Computed values

Within PBEsol, In₂Ce₂La (space group Imm2) is found to have a theoretical density of 7.538 g/cc, an average nearest-neighbour interatomic distance of 2.944 Å, a lattice parameter a of 4.670 Å, a b-axis lattice constant of 7.374 Å, a c-axis length of 8.301 Å and an average distance between La and its 9 nearest neighbours of 3.445 Å.
Rh₂RuFeLa₄Ge₈ (space group Cm) was studied in r2SCAN, where its theoretical density equals 7.703 g/cc, its average nearest-neighbour interatomic distance equals 2.631 Å, its lattice parameter a equals 8.560 Å, its b-axis lattice constant equals 8.442 Å, its c-axis length equals 9.198 Å and its conventional unit cell angle β equals 103.5 deg.
Within r2SCAN+rVV10, AlInB8P6Sb4 (space group Pm) is found to have a theoretical density of 4.591 g/cc, an average nearest-neighbour interatomic distance of 2.066 Å, a lattice parameter a of 6.166 Å, a b-axis lattice constant of 3.563 Å, a c-axis length of 14.97 Å and a conventional unit cell angle β of 97.81 deg.
Sr₂SiGeH₁₂ (space group R3̄m) was studied in HSE06, where its theoretical density equals 2.967 g/cc, its average nearest-neighbour interatomic distance equals 1.741 Å, its lattice parameter a equals 6.681 Å, its c-axis length equals 12.51 Å, its average distance between Ge and its 6 nearest neighbours equals 1.669 Å and its average distance between Si and its 6 nearest neighbours equals 1.593 Å.
GaAlMgSe₂Te₂ (space group C2) was studied in HSE06, where its theoretical density equals 4.363 g/cc, its average nearest-neighbour interatomic distance equals 2.498 Å, its lattice parameter a equals 8.342 Å, its b-axis lattice constant equals 11.23 Å, its c-axis length equals 5.938 Å and its conventional unit cell angle β equals 133.1 deg.
VRe₂Se₅Te (space group Cm) was studied in r2SCAN+D3(BJ), where its theoretical density equals 8.257 g/cc, its average nearest-neighbour interatomic distance equals 2.498 Å, its lattice parameter a equals 16.24 Å, its b-axis lattice constant equals 3.342 Å, its c-axis length equals 7.611 Å and its conventional unit cell angle β equals 112.9 deg.
Within r2SCAN, CaTa3O8 (space group Cm) is found to have a theoretical density of 6.838 g/cc, an average nearest-neighbour interatomic distance of 1.948 Å, a lattice parameter a of 13.20 Å, a b-axis lattice constant of 3.912 Å, a c-axis length of 6.928 Å and a conventional unit cell angle β of 105.2 deg.
SnIn₃Ag₂Cu₂Ni₄ (space group Imm2) was studied in r2SCAN, where its theoretical density equals 8.319 g/cc, its average nearest-neighbour interatomic distance equals 2.531 Å, its lattice parameter a equals 5.456 Å, its b-axis lattice constant equals 8.440 Å, its c-axis length equals 9.024 Å and its average distance between In and its 6 nearest neighbours equals 2.655 Å.
Within PBEsol, In3Bi3Te5Se (space group Cm) is found to have a theoretical density of 7.243 g/cc, an average nearest-neighbour interatomic distance of 3.102 Å, a lattice parameter a of 7.500 Å, a b-axis lattice constant of 13.00 Å, a c-axis length of 8.329 Å and a conventional unit cell angle β of 107.6 deg.
Within PBEsol, NaCuAgPS4 (space group I-4) is found to have a theoretical density of 3.691 g/cc, an average nearest-neighbour interatomic distance of 2.237 Å, a lattice parameter a of 5.939 Å, a c-axis length of 9.022 Å, an average distance between Cu and its 4 nearest neighbours of 2.272 Å and an average distance between Ag and its 4 nearest neighbours of 2.522 Å.
Within PBEsol, Sn₈PtPd₅ (space group P2/m) is found to have a theoretical density of 9.557 g/cc, an average nearest-neighbour interatomic distance of 2.699 Å, a lattice parameter a of 7.358 Å, a b-axis lattice constant of 4.253 Å, a c-axis length of 9.627 Å and a conventional unit cell angle β of 104.7 deg.
InCs₂Br₄Cl (space group I4mm) was studied in r2SCAN, where its theoretical density equals 3.752 g/cc, its average nearest-neighbour interatomic distance equals 2.867 Å, its lattice parameter a equals 7.969 Å, its c-axis length equals 10.26 Å, its mean nearest-neighbor distance dNN(Cl) equals 2.402 Å and its mean nearest-neighbor distance dNN(Br) equals 2.647 Å.